First-principles data

PBE0-D3(BJ) predicts that gaseous RhCl(PF3)2 has a dipole moment (magnitude) of 2.56 D, an energy of the highest occupied molecular orbital (HOMO) of -7.61 eV, a calculated HOMO-LUMO gap of 4.24 eV, a ZPVE of 61.2 kJ/mol and a S° at 298 K of 467 J/(mol K).

DFT (r2SCAN) predicts that an O atom (neighbours Zn at 1.86 Å (which has 4 O), Zn at 1.95 Å (4 O), In at 2.05 Å (5 O); 2.39 Å from the defect) at interstitial H (charge 0; as H on metal; nearest metals Zn at 1.8 Å, Ga at 3.1 Å, Zn at 3.2 Å, In at 3.2 Å and In at 3.3 Å) in low-density a-InGaZnO4 (ρ = 5.24 g/cm³) (remark: a learned potential made the glass; this form is never the stable one in HSE06) has an isotropic component of the ¹⁷O hyperfine tensor of -55.0 MHz, an oxygen-17 principal hyperfine parameter A of smallest magnitude of -29.0 MHz, a principal value of A(¹⁷O) with the second-largest magnitude of -29.0 MHz and a largest-magnitude principal value of the ¹⁷O hyperfine tensor of -107 MHz.

hybrid DFT (HSE06) gives one H sitting in an O vacancy of amorphous Ga-Zn oxide having Ga:Zn = 1:1 (remark: a learned potential made the glass; not checked against measurements) an inter-site standard deviation of the lowest single-step barrier, metal-bound H to hydroxyl, charge +1 of 0.27 eV and a σ of the lowest single-hop E_m over sites (H transfer from metal to metal, charge +1) of 0.82 eV.

PBEsol ΔSCF on r²SCAN+rVV10 geometries predicts that a surface Hf atom (bonded to 6 O, and to N of the adsorbate; 1.1 Å below the adsorbate-free surface's top heavy atom) beside intact adsorbed SiMe2(NMe2)2 on bare (-111) surface of monoclinic HfO2 (θ = 0.76 nm⁻²) (remark: its lab check passed, but had no case like this; its calibration, in a metal, may not carry over; at best metastable, as a reacted form is lower; less sure for a transition metal in a compound) has a Hf 4f7/2 binding energy (referenced to the vacuum level of the adsorbate-free surface, calibrated to one measured line) of 21.41 eV.